Computed values

Crystal & Space group & Case & Theory & Volume [Å³/atom] \\
\hline
MgCuSTe & P4/mmm & at 1.5 GPa & DFT (PBEsol) & 19.0 \\